Simulation summary

hydroxylated α-cristobalite SiO2(101) (single silanols, 4.9 OH/nm²), band of the antisymmetric C-H stretch of CH3 bonded to N (mixed with the symmetric C-H stretch of CH3 bonded to C; 2 modes per cell) at the reacting site before the step O-Hf(NEtMe)(OH)2* + H2O → O-Hf(OH)3* + HNEtMe (earlier: Hf(NEtMe)4 binds at O-H and loses NEtMe as HNEtMe, then H2O replaces the grafted group's NEtMe with OH, releasing HNEtMe (twice)), supercell cross-section 1.6 nm² / rev-vdW-DF2 / mean length of the stretching bonds: 1.106 Å